First-principles data

Mg2AsI (P3m1), (11-20) surface, 8.2 Å thin film by PBE -> ionization energy 4.9 eV
CSi3 (P3m1), (11-20) surface, 8.4 Å thin film by LDA -> ionization energy 4.8 eV
MgTiO3, N substituting for O in a sheet, 1 in 18 by PBEsol (remark: doubtful) -> ionization energy 4.5 eV
fluorite strontium fluoride, (110) surface, 8.0 Å thin film by PBE -> ionization energy 6.1 eV; vs measured: SrF2 (Fm-3m): ionisation energy = 10.96 eV (printed as work function, counted from valence band top)
AlAs (aluminum arsenide), (10-10)-oriented slab, roughly 14 Å in thickness, outermost As sites occupied by Sb by LDA -> ionization energy 4.6 eV
AlCl3 (aluminum chloride) (C2/m), two-dimensional (2D) nanosheet, layer number N = 1 by PBE+D3 -> ionization energy 7.9 eV
KCu3S2 (C2/m), (100) surface, 19.8 Å film by PBEsol -> ionization energy 3.5 eV
SrCaTi2O6 (I-42m), (100) surface, 5.4 Å thin film by PBE -> ionization energy 5.7 eV
GeSiP2 (Cm), (010) surface, 3.5 Å thin film by PBEsol -> ionization energy 5.0 eV
KSn2AsBr2 (P-6m2), (11-20) surface, 8.3 Å thin film by PBEsol -> ionization energy 4.0 eV
MgZn2O3 (P3m1), (11-20) surface, 6.4 Å thin film by PBE -> ionization energy 5.7 eV
CdO (cadmium oxide), (10-10)-oriented slab, roughly 12 Å in thickness, outermost Cd sites occupied by Ni by r2SCAN -> ionization energy 5.6 eV
NaAlSSe (R3m), (11-20) surface, 16.2 Å thin film by LDA -> ionization energy 5.1 eV
AlN (Fm-3m), (110) surface, 17.2 Å film by PBE0@PBE -> ionization energy 5.9 eV; vs measured: AlN (P63mc): ionisation energy = 9.5 eV (air-exposed epitaxial film, unchanged after sputter and anneal, synchrotron ARUPS)
GeSiO4 (C2221), (110) surface, 10.0 Å thin film by PBEsol -> ionization energy 8.1 eV
GeSiCSn (P3m1), (11-20) surface, 7.5 Å thin film by PBE -> ionization energy 4.5 eV